Computed values

compound; system; functional; remark; 0 K dissociation energy [eV]
removal of one neutral iodine atom from InHI⁺ in vacuum to leave InH⁺; -; ωB97M-V//ωB97X-D3(BJ); not checked against measurements; 2.52
gas-phase dissociation SiMe2Cl⁻ → SiMeCl + CH3⁻; -; ωB97M-V//ωB97X-D3(BJ); not checked against measurements; 3.82
the gas-phase dissociation V(iPr)Cl3⁻ → V(iPr)Cl2⁻ (rearranged) + Cl; -; ωB97M-V//ωB97X-D3(BJ); not checked against measurements; 4.58
gas-phase unimolecular decomposition of the Ni(NH2)2 cation to the Ni(NH2) cation and neutral NH2; -; ωB97M-V//ωB97X-D3(BJ); "not checked against measurements; a ground state's spin is unsure; spin-contaminated"; 2.52
gas-phase elimination of an atomic hydrogen anion from VH4⁻ to leave VH3; -; ωB97M-V//ωB97X-D3(BJ); not checked against measurements; 3.41
the gas-phase dissociation C6HF5⁻ → C6F5⁻ + H; parent molecule: pentafluorobenzene; ωB97M-V//ωB97X-D3(BJ); not checked against measurements; 2.08
gas-phase dissociation Cu(OMe)⁺ → Cu⁺ + OCH3; -; ωB97M-V//ωB97X-D3(BJ); not checked against measurements; 1.88
gas-phase dissociation RuMe2⁺ → RuMe⁺ + CH3; -; ωB97M-V//ωB97X-D3(BJ); "not checked against measurements; a ground state's spin is unsure"; 2.42
gas-phase dissociation MgEt2⁺ → MgEt⁺ + C2H5; -; ωB97M-V//ωB97X-D3(BJ); not checked against measurements; 1.19
gas-phase dissociation SiCl(NMe2)2⁺ → Si(NMe2)2 + Cl⁺; -; ωB97M-V//ωB97X-D3(BJ); not checked against measurements; 10.12
gas-phase dissociation Ir(EtCp)(C2H4)⁻ → Ir(C2H4) + EtCp⁻; -; ωB97M-V//ωB97X-D3(BJ); not checked against measurements; 3.14
the gas-phase dissociation PGMEA⁺ (rearranged) → CH3CHOC(O)CH3⁺ + CH2OMe; parent molecule: 1-methoxy-2-propyl acetate; ωB97M-V//ωB97X-D3(BJ); not checked against measurements; 1.83